[GGA-PBEsol] Cs2AuCuSeS [P1] (remark: doubtful: it relaxed to a cell whose proportions differ from the given one's by over 8%): cell volume per atom = 35.6 Å³/atom
[MACE-MPA-0 (machine-learned potential)] Zr6CN2 [P-31m]: cell volume per atom = 16.6 Å³/atom